Q: What does DFT (r2SCAN) give for AlCoFe14 (space group Cmmm)?
A: The volume is 12 Å3/atom.